Computed values

compound  symmetry  case  method  remark  result
VSTe  No. 24  -  DFT (PBEsol)  -  average DOS within approximately ±0.2 eV of the Fermi level 0.611 states/eV per atom; spin polarization P close to the Fermi level 95.76 %; highest spin moment of any atom 1.125 Bohr magnetons
MnInAsSe  No. 160  -  PBEsol+SOC  not the ground state  highest spin moment of any atom 4.292 Bohr magnetons; largest single-atom μ_orb (magnitude) 0.009 Bohr magnetons
Mo3Co2Cu3  R32  on the lattice of Mo3Ir2Cu3  hybrid DFT (HSE06)  -  net magnetization 0.34 Bohr magnetons per atom
SiO2  No. 230  biaxially strained by +1.5% in the (111) plane, cell otherwise fixed  DFT (r2SCAN)  -  strain energy 5.252 meV per atom; mean in-plane stress σ_∥ (positive = tensile) 3.219 GPa
Fe5Pt4Mn  No. 123  -  DFT (PBEsol)  -  enthalpy of formation -0.08 eV per atom
Cu3Al5  Pmmm  -  hybrid DFT (HSE06)  doubtful: it includes the strain energy of another functional's geometry  enthalpy of formation -0.07 eV per atom
In3PBi2  No. 123  -  hybrid DFT (HSE06)  -  atomic volume 26.0 Å^3/atom
W6PtNi  No. 123  -  rSCAN  -  average DOS within approximately ±0.2 eV of the Fermi level 0.746 states/eV per atom
HfSiGe2O8  No. 2  ordered P-1 structure with 50% unlike-atom pairs  mBEEF  doubtful: it includes the strain energy of another functional's geometry  total energy minus that of the C2/m configuration in which 67% of pairs are unlike 15.66 meV per atom
WMoO6  -  sheet, isotropic in-plane strain of +1.6%  hybrid DFT (HSE06)  -  average nearest-neighbor distance 1.764 Å; geometric thickness (center to center of the outermost atoms) 6.196 Å; shortest bond length from W to its first coordination sphere 1.681 Å; distance from W to its farthest first-shell neighbor 2.109 Å
Mn2Rh3Ge  No. 194  in the unit cell of Mn2Co3Ge  HSE12s  -  average DOS within approximately ±0.4 eV of the Fermi level 0.556 states/eV per atom; spin polarization P close to the Fermi level -4.77 %; highest spin moment of any atom 4.579 Bohr magnetons
RbLiCuAs  No. 11  biaxial ε_∥ = +3%, (001) plane  GW (G0W0@HSE06)  -  calculated band gap 1.35 eV
Ga4TeSeS2  -  sheet, uniaxial strain of -1.5% parallel to the shortest primitive vector  DFT (LDA)  doubtful  electron affinity χ 4.07 eV
TaWIr3Co3  Amm2  -  PET-OMat-S (machine-learned potential)  -  enthalpy of formation -0.34 eV per atom
Mn6Fe3Co2Ni  No. 9  -  hybrid DFT (HSE06)  doubtful: it includes the strain energy of another functional's geometry  total energy minus that of the Cm configuration in which 67% of pairs are unlike 0.095 meV per atom
LiHSe  No. 26  in the unit cell of LiHS  DFT (r2SCAN)  -  calculated band gap 3.00 eV
Ta2W3C2N3  No. 38  biaxial ε_∥ = -4.5%, (010) plane  optB88-vdW  doubtful: the k-mesh, or the interpolation on it, may be too coarse  average DOS within approximately ±0.2 eV of the Fermi level 0.191 states/eV per atom
HgN3  No. 14  at 1.5 GPa  rev-vdW-DF2  -  effective mass of electrons 1.41 mₑ
ZnLi7  No. 225  -  rVV10  -  average DOS within approximately ±0.2 eV of the Fermi level 0.469 states/eV per atom
MgHg2ZnTe4  No. 25  -3% axial strain along [001] at fixed cross-section  hybrid DFT (HSE06)  -  average nearest-neighbor distance 2.712 Å; shortest bond length from Te to its first coordination sphere 2.640 Å; distance from Te to its farthest first-shell neighbor 2.815 Å
AgCu2AsSe4  No. 111  -  DFT (PBEsol)  -  average DOS within approximately ±0.2 eV of the Fermi level 0.644 states/eV per atom
WVSTe3  P3m1  no spin  r2SCAN+rVV10  -  atomic volume 23.5 Å^3/atom
Hf3ZrCN2  No. 160  +3% strain applied along the [11-20] axis  DFT (r2SCAN)  -  average DOS within approximately ±0.2 eV of the Fermi level 0.365 states/eV per atom
PtAgCuAl  No. 47  biaxial ε_∥ = -0.8%, (001) plane  SCAN  -  average DOS within approximately ±0.2 eV of the Fermi level 0.330 states/eV per atom; mean Fermi speed 7.896 10⁵ m/s